Simulation summary

SnInSe3 in P-1, (001)-oriented surface, 21.6 Å slab | DFT (LDA) | calculated band gap: 0.0 eV
ordered InTe0.5S0.5 in Pmn21 | DFT-HSE06 (remark: doubtful: the k-points may have missed a band edge, or a crossing of bands) | calculated band gap: 1.3 eV
C14 CeOs2 in P63/mmc | HSE12s | calculated band gap: 0.0 eV [experiment: band gap 0 eV (C14 (MgZn2 type), a metal, no gap)]
eta-Sn4Au in Ccce, (010)-oriented surface, 11.8 Å slab | DFT-PBEsol | calculated band gap: 0.0 eV
RhTi2 in I4/mmm, (110)-oriented surface, 6.4 Å slab | DFT-PBEsol | calculated band gap: 0.0 eV [experiment: bulk RhTi2 (phase not stated): band gap 0 eV (a metal, no gap)]
ScNbGe in I4/mmm, (001) surface, 7.4 Å film | PBEsol+DMFT | calculated band gap: 0.0 eV
SnAg4Se5 in I4/m, (001)-oriented surface, 8.2 Å slab | DFT-HSE06 | calculated band gap: 0.0 eV
Ag2RhMg3 in P-3m1, (10-10)-oriented surface, 3.9 Å slab | HISS | calculated band gap: 0.0 eV
Sn5Se6 in C2/m | DFT-HSE06 | calculated band gap: 0.0 eV
LiInSe2 in R-3m, (10-10) surface, 9.0 Å film | DFT-HSE06 | calculated band gap: 0.0 eV [experiment: bulk LiInSe2 (Pna21): band gap 2.83 eV (298 K)]
Zr4ScN5 in I4/m, (110)-oriented surface, 20.3 Å slab | r2SCAN+SOC | calculated band gap: 0.0 eV
AgHfGe2 in P4/nmm, (101)-oriented surface, 3.6 Å slab | DFT-HSE06 | calculated band gap: 0.0 eV
Ga3InTeSe3 in Cm, 2D sheet, N = 2 layers | HSE06+D3 | calculated band gap: 1.7 eV
InCaF6 in Fm-3m, (001)-oriented surface, 4.3 Å slab | DFT (LDA) | calculated band gap: 0.0 eV
CoW in P-1 | DFT-PBEsol | calculated band gap: 0.0 eV
Pb5Se2Te3 in I4/mmm | HSE12 | calculated band gap: 1.0 eV
Sn6Ru4Sc in I-42m, (001)-oriented surface, 9.8 Å slab | DFT-HSE06 | calculated band gap: 0.0 eV
Sn8Co4Rh4Sr3Ba in I4mm | HISS | calculated band gap: 0.0 eV
In3NiRh2 in P-3m1, (10-10)-oriented surface, 3.9 Å slab | DFT-r2SCAN | calculated band gap: 0.0 eV
Rh4MnHf5 in P4/mmm, (110)-oriented surface, 6.8 Å slab | DFT-HSE06 | calculated band gap: 0.0 eV
Ca2AuBi in Fm-3m, (110) surface, 7.9 Å film | DFT-HSE06 | calculated band gap: 0.0 eV
Ca6Sn2O in P-3m1, (10-11) surface, 12.3 Å film | DFT (LDA) | calculated band gap: 0.0 eV
VHfSe3Te in Cm, 2D sheet, number of layers: 1 | HSE06+D3(BJ) | calculated band gap: 0.0 eV
CoFe2 in I4/mmm, (110)-oriented surface, 5.9 Å slab | HSE12s | calculated band gap: 0.0 eV
BiSbS3 in C2/m | B3PW91 | calculated band gap: 1.5 eV
TaTiO4 in P21/c | HSE12s | calculated band gap: 2.1 eV
Rh3HfGe2 in P63/mmc, (10-10)-oriented surface, 11.0 Å slab | mTASK | calculated band gap: 0.0 eV
SrCa2Te3 in Immm, (001) surface, 6.8 Å film | DFT-PBEsol | calculated band gap: 0.8 eV
Sc3SiN in P4/mbm, (100) surface, 6.0 Å film | DFT-PBEsol | calculated band gap: 0.0 eV
ε-HFeO2 in Pmn21 | DFT (LDA) | calculated band gap: 0.0 eV
CuAg9 in P4/m, (110)-oriented surface, 13.5 Å slab | HISS | calculated band gap: 0.0 eV
Ba2HfNbO6 in Fm-3m | DFT-PBEsol | calculated band gap: 0.0 eV